formula	space group	case	functional	E$_f$ [eV]
zinc-blende GaAs	F-43m	neutral As vacancy, 32-atom cell, As-rich	SevenNet-l3i5 (machine-learned potential)	2.65
Sc$_2$InGaN$_4$	Cmmm	neutral Ga monovacancy, supercell size: 32 atoms, reference: pure elements	PET-OMat-S (machine-learned potential)	4.31